Computed values

mTASK predicts that cotunnite HfO2 (space group Pnma) (-1.5% biaxial strain in the (001) plane) has an electron effective mass of 0.91 m_e. vdW-DF3-opt1 gives NbF$_{4}$ (niobium tetrafluoride) (space group I4/mmm, no. 139) (+3% biaxial strain in the (001) plane, other dimensions held) a density of states within about 0.2 eV of the Fermi level of 0.583 states/eV per atom, an energy relative to the unstrained cell of 19.82 meV/atom and a mean in-plane stress, positive in tension of 7.838 GPa. DFT (r2SCAN) predicts that HfZrTa$_{2}$NbC$_{5}$ (space group Imm2, no. 44) has a calculated band gap of 0.00 eV. DFT (r2SCAN) predicts that Tl4MoS4 (space group P-43m) (remark: doubtful) has a volume of 29.1 Å³/atom.